HgY in Pm-3m, crystal structure from r2SCAN by PBEsol + Boltzmann transport with a constant mean free path (remark: not checked against measurements) → transverse orbital magnetoresistance Δρ/ρ at Bλ = 100 T nm (averaged over three axes) 1.1 %, transverse orbital magnetoresistance Δρ/ρ at Bλ = 1000 T nm (averaged over three axes) 26 %, longitudinal orbital magnetoresistance Δρ/ρ at Bℓ = 100 T nm, averaged over three axes 0.24 %, longitudinal orbital magnetoresistance Δρ/ρ at Bℓ = 1000 T nm, averaged over three axes 5.7 %